interstitial hydrogen near the GeO2/Ge(001) heterointerface, site in a-GeO2 at 0.3 Å from interface no. 1, bound to 1 O in the +1 state and to 1 Ge in the -1 state
functional: HSE06
remark: one site in one model; includes a wider rearrangement of the stack; this method missed its lab check
thermodynamic transition level ε(+1/-1) relative to the Ge valence band maximum: 0.56 eV
(+1/-1) charge transition level below the CBM of Ge: 0.11 eV
(+1/-1) charge transition level above the VBM of amorphous GeO2: 4.10 eV
E_c − E(+1/-1), amorphous GeO2: 1.08 eV

interstitial hydrogen near the SiO2/Ge(001) heterointerface, site in a-SiO2 at 2.4 Å from interface no. 2, bound to 1 O in the +1 state and to 1 H in the -1 state
functional: HISS
remark: one site in one model; the defect moves or rebonds away from this site; its depth differs with its charge; the same calculation in HSE06 missed its lab check
thermodynamic transition level ε(+1/-1) relative to the Ge valence band maximum: 0.64 eV